PBEsol predicts that random substitution of silicon by indium in TiSi2 (space group No. 70) (11.9 per 100 lattice sites, or 18% of the Si sites) has a density of states at the Fermi level of 0.51 states/(eV atom). harmonic transition-state theory on optB88-vdW//rev-vdW-DF2 predicts that the reaction (Cp)* → cyclo[CCHCHCHCH]* + H* on Al-terminated D023-ZrAl3(110) (remark: the same calculation in rev-vdW-DF2 missed its lab check on barriers) has a log₁₀ of the forward rate constant kf (s⁻¹) at 200 °C of 0.5, a log₁₀ of the forward rate constant kf (s⁻¹) at 300 °C of 2.7, a log₁₀ of the forward rate constant kf (s⁻¹) at 400 °C of 4.2 and a log10(k_rev/s⁻¹) at 300 °C, per site at unit coverages of 3.8. RPBE-D3(0) on r²SCAN+rVV10 geometries gives one F atom on free-standing graphene with a four-atom hole (one C and its three neighbours) whose 6 rim atoms each carry one H (at its deepest site) a total magnetic moment of 1 μB. HSE06 on r²SCAN geometries predicts that an O atom (bonded to 2 In and 1 Ga; 3.23 Å from the defect) at an O vacancy (charge +2; the missing O was bonded to 4 In; nearest metals In at 2.2 Å, In at 2.4 Å, In at 2.6 Å, In at 2.7 Å and In at 3.5 Å) in amorphous indium gallium oxide with an atomic In:Ga ratio of 2:1 (remark: such values missed their lab check; a learned potential made the glass) has a nuclear quadrupole coupling constant C_Q of ¹⁷O of 3.79 MHz. r²SCAN ΔSCF on r²SCAN+rVV10 geometries gives a C atom (in C11H10Co2O5; bonded to H, C and 2 Co) of the adsorbed product of the step CCTBA → CO* + C11H10Co2O5* (CCTBA dissociates at its Co-C bond) on adsorbate-free Al (111) facet (coverage 0.91 per nm²) (remark: not checked against measurements; the product may have lower forms) an initial-state part of the C 1s shift (relative to C bonded to H, C and 2 Co in gaseous CCTBA, after adding the adsorbate-free surface's work function) of 0.03 eV. HSE06 on r²SCAN geometries gives rutile GeO2 (P42/mnm) with Nb/(Nb+Ge) = 6.25% (2.2×10²¹ cm⁻³) (periodic array of neutral dopants, at the undoped r2SCAN lattice, no spin-orbit coupling) (remark: not checked against measurements) a mean energy of the lowest Nb d resonance in the majority spin channel of the conduction band relative to the VBM of 5.26 eV, a lower band edge of the lowest majority-channel Nb d resonance in the conduction band with respect to the VBM of 5.19 eV, a majority-spin lowest Nb d band top in the conduction band, referenced to the valence band maximum of 5.33 eV, an occupancy of the lowest majority-spin Nb d level in the conduction band of 0.0 % and a fraction on Nb of the lowest Nb d level in the majority-spin conduction band of 71 %. HSE06 gives a complex of a substitutional B impurity at the Si site and a substitutional vanadium impurity at the Si site in 4H-SiC (space group No. 186) (4H polytype, charge -1, spin 1/2, on the hexagonal site of Si and the quasi-cubic site of Si, about C1 symmetry, nucleus: Si with 4 C at 1.86 to 1.89 Å, 3.09 Å from the atom with the most spin) (remark: the isotropic part lacks core polarization) a ²⁹Si Fermi contact term of -30.1 MHz and an axial component b of the ²⁹Si hyperfine tensor (A∥ = a + 2b) of -1.68 MHz. HSE06 gives an O vacancy with added NH near the interface of amorphous Al2O3 on amorphous In3GaZn2O8 (0.4 Å into the amorphous In3GaZn2O8 from interface 1) (remark: one site in one model; a lower structure may be missing; the passivant doesn't stay bonded at the defect; includes a wider rearrangement of the stack; an unsure charge correction; not checked against measurements) a binding energy with respect to a gas-phase NH radical (positive when bound) for EF at the valence band edge of amorphous In3GaZn2O8 of 7.41 eV and a binding energy relative to an isolated NH radical (positive if bound) with the Fermi level at midgap of amorphous In3GaZn2O8 of 2.89 eV. B3LYP-D4/C-PCM predicts that the first intermediate in the aqueous cleavage of the Si-O bond of SiF3-OAl(OH)3⁻ (a cluster model of a silicate of Al) by HF2⁻ (3 further explicit waters, etchant at 1 mol/L, associative path; at this point: adduct) (remark: continuum solvation is poor at so high a charge) has a length of the Si–O bond to the leaving group of 1.606 Å. HSE06 gives the As_N-Be_Ga complex in wurtzite GaN (charge 0, spin 1/2, about Cs symmetry, nucleus: Ga with 4 N at 1.97 to 1.98 Å, 3.14 Å from the atom with the most spin) (remark: the isotropic part lacks core polarization) a smallest-magnitude principal value of the ⁶⁹Ga hyperfine tensor of -12.8 MHz, a gallium-69 hyperfine parameter along the principal axis of second-strongest coupling of -15.3 MHz and a ⁶⁹Ga A-tensor eigenvalue of largest magnitude of -15.9 MHz. r²SCAN+rVV10 gives the reaction NH2(surface) + HCl(g) → Cl(surface) + NH3(g) on β-Si3N4(10-10) with 4.5 NH2 and 4.5 NH per nm², in which Cl has replaced 1.5 NH2 per nm² (1.32 nm² cell) (remark: not checked against measurements) a mean energy of reaction for building up this coverage from zero of -0.31 eV and an interval-averaged reaction energy (coverage from 0.8/nm² to the current coverage) of -0.24 eV. r²SCAN+rVV10 predicts that Be-Hf co-doped wurtzite GaN with 16.7% Be and 16.7% Hf on the cation sites (stress-free, one quasi-random Ga32Be8Hf8N48 cell) (remark: not checked against measurements) has an a-axis length of 3.200 Å and a c lattice parameter of 5.075 Å. r²SCAN with half a core hole gives an O atom (neighbours Ga at 1.82 Å (which has 4 O), Zn at 1.95 Å (4 O), In at 2.02 Å (6 O), In at 2.61 Å (6 O); 3.82 Å from the defect) at an O vacancy (charge +2; the missing O was bonded to 1 In, 1 Ga and 1 Zn; nearest metals Zn at 2.3 Å, In at 3.3 Å, Ga at 3.3 Å and In at 3.6 Å) in reduced-density amorphous InGaZnO4 (ρ = 4.75 g cm⁻³) (1 eV broadening, energy scale calibrated to ZnO's measured peak) (remark: not checked against measurements; a learned potential made the glass) an O K-edge σ_abs at peak 1 of 4 of 0.87 Mb, an O K-edge XANES peak height (absolute cross section, 2nd of 4 peaks) of 1.22 Mb, an absolute height of the 3rd of 4 oxygen K-edge absorption peaks of 0.48 Mb and an O K-edge absorption cross section at the 4th of 4 peaks of 0.50 Mb. r²SCAN ΔSCF predicts that an O atom (bonded to 2 Hf at 2.06 to 2.11 Å and 1 Zr at 2.07 Å; 2.4 Å from the defect's centre; 3.6 Å into the orthorhombic Hf0.5Zr0.5O2 from the electrode's outer plane that the polarization points away from) at F on O's site (1.4 Å outside the electrode's outer plane that the polarization points away from) in a stack of Hf0.5Zr0.5O2 (orthorhombic) between TiN(111) contacts (remark: atoms' shifts narrowly missed their lab check; one small model of the interface; atoms move off their sites; the stack's own moments are left out; the shift's zero is unsure by a few tenths of an eV) has an O 1s CLS referenced to the mean line 3 to 5.5 Å from the electrode in the orthorhombic Hf0.5Zr0.5O2 without the defect of -0.39 eV. r²SCAN on HSE06 geometries predicts that the La_Zr-N_O complex in zircon (ZrSiO4) (charge 0, spin 1, about Cs symmetry, nucleus: O with 1 Si at 1.63 Å and 2 Zr at 2.15 to 2.30 Å, 2.59 Å from the atom with the most spin, mean of 2 alike) (remark: the ground state is unsure; in a test radical the isotropic part was over 25% off the all-electron value) has an isotropic part of the ¹⁷O hyperfine tensor of -10.4 MHz and an axial component of the ¹⁷O hyperfine tensor, (A∥ − A_iso)/2 of -6.85 MHz. r2SCAN gives an O atom (bonded to 2 In and 1 Zn; 2.82 Å from the defect) at interstitial H (charge -1; as H on metal; nearest metals Zn at 1.7 Å, In at 2.0 Å, Zn at 2.5 Å, In at 3.1 Å and In at 3.3 Å) in amorphous indium zinc oxide with an atomic In:Zn ratio of 2:1 (remark: such values missed their lab check; a learned potential made the glass; usually not the lowest form at this charge; includes a lasting rearrangement of the glass) a nuclear quadrupole coupling constant C_Q of ¹⁷O of 5.27 MHz and a ηQ of 0.06.